Simulation summary

We ran optB88-vdW//r2SCAN+rVV10 on the reaction [C2H3O2]* + Ru(cymene)(chd) → [C2H3O2]Ru(cymene)* + chd (Ru(cymene)(chd) = (1,3-cyclohexadiene)(p-cymene)ruthenium) at a full inhibitor layer of acetic acid (bound by AcOH → C2H3O2* + ½ H2; 7.6 per nm²), less one molecule per cell, on clean Ru(0001) surface (cell footprint 1.57 nm²) (remark: not checked against measurements; a spectator ligand has slipped on or left its metal; an unconfirmed saddle) and found that its apparent activation energy relative to the separated reactants is 1.96 eV and its surface reaction barrier starting from the adsorbed state is 2.69 eV.
We ran r2SCAN+rVV10 on the reaction Hf(MeCp)2Me(OMe) → Hf(MeCp)2(OMe)* + Me* (Hf(MeCp)2Me(OMe) = methoxo(methyl)bis(methylcyclopentadienyl)hafnium) at a full inhibitor layer of pyridine (bound by pyridine → C5H4N* + ½ H2; 4.7 per nm²), less one molecule per cell, on bare W(110) (1.48 nm² cell) (remark: not checked against measurements) and found that its apparent activation energy relative to the separated reactants is 0.94 eV, its surface reaction barrier starting from the adsorbed state is 1.96 eV and its ETS(inhibited) − ETS(uninhibited), each at its best site is 4.02 eV.
When the reaction MoCl5 → MoCl4* + Cl* at a full inhibitor layer of 3-hexyne (bound by hexyne → C6H9* + ½ H2; 3.0 per nm²) on clean Pt(111) surface (cell footprint 1.67 nm²) is calculated with optB88-vdW//r2SCAN+rVV10 (remark: not checked against measurements; a surface atom is drawn up, over an unknown barrier; an unconfirmed saddle), the apparent activation energy relative to the separated reactants is 0.51 eV and the ETS(inhibited) − ETS(uninhibited), each at its best site is 2.85 eV.
When the reaction MoCl5 → MoCl4* + Cl* at a full inhibitor layer of CF3C2H4SH (bound by CF3C2H4SH + OH* → C3H4SF3* + H2O; 2.7 per nm²) on non-crystalline Al2O3 with 7.2 surface OH groups per square nanometer (cell footprint 1.11 nm²) is calculated with optB88-vdW//r2SCAN+rVV10 (remark: not checked against measurements; from a constrained structure, not a true saddle; one patch of a glass that a learned potential made; the slab has a lower form), the apparent activation energy relative to the separated reactants is -0.45 eV, the surface reaction barrier starting from the adsorbed state is 1.55 eV and the ETS(inhibited) − ETS(uninhibited), each at its best site is 1.13 eV.
When the reaction N-H* + Mo(NtBu)2(NMe2)2 → N-Mo(NtBu)2(NMe2)* + HNMe2 (Mo(NtBu)2(NMe2)2 = bis(tert-butylimido)bis(dimethylamido)molybdenum) at a full inhibitor layer of acetylacetone (enol) (bound by Hacac + NH2* → C5H7O2* + NH3; 3.4 per nm²) on NH2/NH-terminated amorphous Si3N4 (4.3 NH2/nm², 4.3 NH/nm²) (cell footprint 1.16 nm²) is calculated with optB88-vdW//r2SCAN+rVV10 (remark: not checked against measurements; from a constrained structure, not a true saddle; its edge-sharing tetrahedra may be unusually reactive; one patch of a glass that a learned potential made; the slab has a lower form), the apparent activation energy relative to the separated reactants is 6.37 eV and the ETS(inhibited) − ETS(uninhibited), each at its best site is 6.94 eV.
When the reaction Mo(CO)6 → Mo(CO)5* + CO at a full inhibitor layer of trimethoxy(phenyl)silane (bound by SiPh(OMe)3 + H* → SiC8H11O2* + CH4O; 2.1 per nm²) on amorphous SiO2 with 4.1 OH per nm² (1.45 nm² cell) is calculated with HSE06-D3(BJ)//r2SCAN+rVV10 (remark: not checked against measurements; from a constrained structure, not a true saddle; one patch of a glass that a learned potential made; the slab has a lower form), the apparent activation energy relative to the separated reactants is 1.39 eV, the surface reaction barrier starting from the adsorbed state is 2.08 eV and the ETS(inhibited) − ETS(uninhibited), each at its best site is 1.14 eV.
When the reaction Si-C + H2O → Si-OH + H-C of one molecule with one Si-C bond in hydrogenated amorphous silicon carbonitride (SiCN:H) with 21% H (modelled as Si46N32C26H28) (at one 1.92 Å bond picked for a low transition state, with the attacked Si bonded to 2 N and 2 C, and the leaving C to 1 H and 3 Si at angles of 84°, 111° and 113° to the bond) is calculated with r2SCAN on r2SCAN+rVV10 geometries (remark: barely checked against measurements; the glass is a bond-switching model; other bonds change too; this glass's gap and easiest reactions may be those of defects; probably about 0.2 eV too low, to judge by coupled cluster on molecules; the highest of 2 saddles; a higher saddle may lie on the way; counted from a lower form of the glass), the TS energy (relative to the isolated molecule and bare glass) is 0.67 eV.
When the reaction O-H* + Ru(EtCp)2 → O-Ru(EtCp)* + EtCpH (Ru(EtCp)2 = bis(ethylcyclopentadienyl)ruthenium) at a full inhibitor layer of (dimethylamino)trimethylsilane (bound by SiMe3(NMe2) + H* → SiC3H9* + C2H7N; 2.5 per nm²), less one molecule per cell, on non-crystalline HfO2 with 6.7 surface OH groups per square nanometer (cell footprint 1.19 nm²) is calculated with r2SCAN+rVV10 (remark: not checked against measurements; from a constrained structure, not a true saddle; one patch of a glass that a learned potential made), the apparent activation energy relative to the separated reactants is 1.36 eV, the surface reaction barrier starting from the adsorbed state is 2.41 eV and the ETS(inhibited) − ETS(uninhibited), each at its best site is 0.68 eV.
We ran rev-vdW-DF2//r2SCAN+rVV10 on the reaction Hf(NMe2)4 → C8H23HfN4* + H* (by C-H scission; Hf(NMe2)4 = tetrakis(dimethylamido)hafnium) at a full inhibitor layer of CF3COOH (bound by CF3COOH → C2O2F3* + ½ H2; 6.1 per nm²), less one molecule per cell, on clean Cu(111) surface (cell footprint 1.48 nm²) (remark: not checked against measurements) and found that its apparent activation energy relative to the separated reactants is -0.27 eV, its surface reaction barrier starting from the adsorbed state is 0.53 eV and its ΔE, separated reactants → adsorbed products is -1.26 eV.
We ran r2SCAN+rVV10 on the reaction Mo(NtBu)2(NMe2)2 → Mo(NtBu)2(NMe2)* + NMe2* (Mo(NtBu)2(NMe2)2 = bis(tert-butylimido)bis(dimethylamido)molybdenum) at a full inhibitor layer of pyridine (bound by pyridine → C5H4N* + ½ H2; 4.5 per nm²) on pristine TiN(100) (cell footprint 1.78 nm²) (remark: not checked against measurements; a structure isn't fully relaxed; from a constrained structure, not a true saddle) and found that its apparent activation energy relative to the separated reactants is 3.32 eV, its surface reaction barrier starting from the adsorbed state is 4.03 eV and its ETS(inhibited) − ETS(uninhibited), each at its best site is 6.34 eV.
When the reaction O-H* + Ru(tmm)(CO)3 → O-Ru(CO)3(tmm·H)* (Ru(tmm)(CO)3 = tricarbonyl(trimethylenemethane)ruthenium) at a full inhibitor layer of (dimethylamino)trimethylsilane (bound by SiMe3(NMe2) + H* → SiC3H9* + C2H7N; 3.0 per nm²) on hydroxylated m-ZrO2(-111), bridging OH coverage 4.5 nm⁻² (cell footprint 1.33 nm²) is calculated with HSE06-D3(BJ)//r2SCAN+rVV10 (remark: not checked against measurements; from a constrained structure, not a true saddle), the apparent activation energy relative to the separated reactants is 3.81 eV, the surface reaction barrier starting from the adsorbed state is 4.31 eV and the ETS(inhibited) − ETS(uninhibited), each at its best site is 3.62 eV.
When the reaction Si-H* + Ru(tmm)(CO)3 → Si-Ru(CO)3(tmm·H)* (Ru(tmm)(CO)3 = tricarbonyl(trimethylenemethane)ruthenium) at a full inhibitor layer of butylphosphonic acid (bound by BuPO3H2 + H* → PC4H10O3* + H2; 5.1 per nm²), less one molecule per cell, on 2×1-reconstructed Si(100) with both atoms of each dimer terminated by one H apiece (cell footprint 1.18 nm²) is calculated with rev-vdW-DF2//r2SCAN+rVV10 (remark: not checked against measurements; a surface atom is drawn up, over an unknown barrier; from a constrained structure, not a true saddle; other bonds change too), the apparent activation energy relative to the separated reactants is 5.17 eV, the surface reaction barrier starting from the adsorbed state is 5.67 eV and the ETS(inhibited) − ETS(uninhibited), each at its best site is 3.99 eV.
We ran r2SCAN+rVV10 on the reaction O-H* + Hf(NMe2)4 → O-Hf(NMe2)3* + HNMe2 (Hf(NMe2)4 = tetrakis(dimethylamido)hafnium) at a full inhibitor layer of (dimethylamino)trimethylsilane (bound by SiMe3(NMe2) + H* → SiC3H9* + C2H7N; 2.7 per nm²), less one molecule per cell, on amorphous MoO3 with 4.1 OH per nm² (a model of molybdenum's native oxide) (1.46 nm² cell) (remark: not checked against measurements; from a constrained structure, not a true saddle; one patch of a glass that a learned potential made; the true top may be higher) and found that its apparent activation energy relative to the separated reactants is -0.95 eV and its surface reaction barrier starting from the adsorbed state is 0.60 eV.
When the reaction Si-H + NH3 → Si-NH2 + H2 of one molecule with one Si-H bond in amorphous Si36N22C28H54 (SiCN:H, [H] = 39 at.%) (lowest obtained in a survey of bonds of the same type) is calculated with r2SCAN on r2SCAN+rVV10 geometries (remark: barely checked against measurements; the glass is a bond-switching model; probably about 0.2 eV too low, to judge by coupled cluster on molecules), the TS energy (relative to the isolated molecule and bare glass) is 1.11 eV.